Calculated properties

Within RPBE-D3//r2SCAN+rVV10, H2O2 adsorbed on the clean m-HfO2(-111) surface (not dissociated, surface concentration 0.76E14 cm-2) (remark: at best metastable, as a reacted form is lower in r2SCAN+rVV10) is found to have an Ead (negative values indicate attraction to the surface) of -1.16 eV. the reaction CHCHCHCC* → CHCHCH* + C2* on Si-terminated CoSi2(111) was studied in harmonic transition-state theory on RPBE//rev-vdW-DF2, where its base-10 logarithm of the forward reaction rate constant in s⁻¹ at 200 °C equals 0.3, its base-10 logarithm of the forward reaction rate constant in s⁻¹ at 300 °C equals 2.5, its base-10 logarithm of the forward reaction rate constant in s⁻¹ at 400 °C equals 4.1 and its log10 of the reverse rate coefficient in s⁻¹ per surface site at 300 °C, for unit coverages of the reacting species equals 6.8. The reaction C2H2(g) → C2H2* (addition to dangling bonds; one C atom bonds to each site) at neighbouring atoms of two dimers in one row (bare Ge and bare Ge) on clean Ge(001)-(2×1) surface (2.56 nm² surface cell) was studied in RPBE//r2SCAN+rVV10 (remark: not checked against measurements), where its adsorption energy of the reactant before it reacts (negative values mean binding) equals 0.01 eV and its reaction energy with the separated reactants as the zero of energy, to the product equals 0.45 eV. Within transition-state theory on r2SCAN+rVV10, the reaction SiH3CH3(g) → SiH2CH3* + H* (dissociative adsorption) at the two atoms of one dimer (bare Si and bare Si) on adsorbate-free Si(001)-2×1 with one P atom on the nearest crystallographically similar top site not bonded to the site (2.36 nm² surface cell) (remark: this method missed its lab check on barriers) is found to have a lg(r/s⁻¹) per free surface site, gas → TS, 1 Torr, 400 °C of 3.3, a lg(r/s⁻¹) per free surface site, gas → TS, 1 Torr, 600 °C of 3.0, a lg(r/s⁻¹) per free surface site, gas → TS, 1 Torr, 800 °C of 2.8, a lg(r/s⁻¹) per free surface site, gas → TS, 1 Torr, 1000 °C of 2.8, a log10 of the surface reaction rate constant in s⁻¹, starting from the adsorbed state, at 400 °C of 9.7 and a log10 of the surface reaction rate constant in s⁻¹, starting from the adsorbed state, at 600 °C of 10.3. Within rev-vdW-DF2, the reaction Al(EtCp)Cl* → Al(EtCp)* + Cl* on Al-terminated RuAl(100) (remark: this method puts whole depositions too far uphill) is found to have a reaction energy relative to isolated adsorbed species, without coadsorbate interactions of 0.37 eV. Ni adatom on freestanding monolayer 1T-ZrS2 was studied in HSE06 (remark: such sites, shapes and spins missed their lab check), where its net magnetic moment from spin at q = -1 equals 1 μ_B, its minimum Ni–S distance for defect charge -1 equals 2.17 Å, its h_Ni above the outer atomic plane (q = -1) equals 0.30 Å, its Ni Bader charge, charge state -1 equals 0.15 e, its net magnetic moment from spin at q = -2 equals 0.0 μ_B and its minimum Ni–S distance for defect charge -2 equals 2.17 Å. Within LAK on r2SCAN geometries, an O atom (bonded to 3 Ga and 1 Zn; 3.48 Å from the defect) at an O vacancy holding one H (charge -1; as H on metal; the missing O was bonded to 1 In and 2 Ga; nearest metals Ga at 1.5 Å, In at 1.6 Å, Ga at 2.3 Å, Ga at 3.3 Å and Zn at 3.6 Å) in amorphous mixed oxide of indium, gallium and zinc in the atomic proportions 1:4:1 (remark: such values missed their lab check; a learned potential made the glass; metals trap two of the electrons, and in HSE06 such forms are almost never as stable as charge +1) is found to have a ¹⁷O quadrupole coupling constant (C_Q) of 3.50 MHz. Within r2SCAN-D4//ωB97X-D3(BJ), Br-atom loss on electron ionization of gaseous SiCl2BrI (products: SiCl2I⁺ + Br + 2 e⁻) (remark: not checked against measurements) is found to have a thermochemical threshold Eth(0 K) of 11.40 eV. adsorbed CCHCHCCCH2CC on Ir(211) was studied in rev-vdW-DF2, where its Bader net charge Q_ads equals -0.88 e, its ΔΦ_ads at an area of 1.09 nm² per adsorbate equals -0.85 eV and its ω_max of the adsorbate (harmonic) equals 3096 cm⁻¹. Ga0.75Sc0.25N:Y (2.08 cat%), layered hexagonal structure with the layers fixed flat (0 GPa, Ga35Sc12YN48 quasirandom supercell, single configuration) was studied in HSE06 on r2SCAN+rVV10 geometries (remark: this method missed its lab check), where its calculated band gap (counting any defect levels) equals 2.71 eV. a single Si adatom on bare β-Si3N4(0001) was studied in rev-vdW-DF2 (remark: the same calculation in r2SCAN+rVV10 missed its lab check on barriers; the adatom is metastable, as it's lower once it enters or rearranges the surface; it may sink or react before it hops; the surface is metastable, as it has a lower form), where its hopping barrier along the easiest diffusion direction equals 1.194 eV. The reaction Al* + Hacac(g) → Al(acac)* + H* (on O) at a top Al atom (originally bonded to 3 O) on bare amorphous Al2O3 surface (1.11 nm² surface cell) was studied in r2SCAN+rVV10 (remark: not checked against measurements; one patch of a glass that a learned potential made), where its ΔE_rxn for the ligand-uptake step equals -3.17 eV.